DFT-LDA gives a neutral Sn-on-As antisite (SnAs) in rock salt AsSn (As-rich environment, 32 atoms per supercell) (remark: doubtful: it includes the strain energy of another functional's geometry) a formation energy of 0.62 eV.
GGA-PBEsol predicts that a (11-20) slab of AsGaInN (P3m1, #156) (3.8 Å thick layer) has an ionization energy of 5.36 eV.